DFT results

CoNi$_{2}$Ga$_{2}$Ge (P2$_{1}$2$_{1}$2$_{1}$) / r2SCAN meta-GGA / shear modulus 81 GPa / modulus of elasticity in tension 208 GPa
(21-30)-oriented ZrNb$_{8}$ surface (P-31m) / r2SCAN meta-GGA / WF 4.00 eV